Compound & Symmetry & System & Functional & Calculated band gap [eV] \\
\hline
Zr3SiO8 & P-43m & on the lattice of Zr3TiO8 & PBE0 & 6.31 \\
TaMnRhAl & F-43m, no. 216 & - & DFT (PBE) & 0.19 \\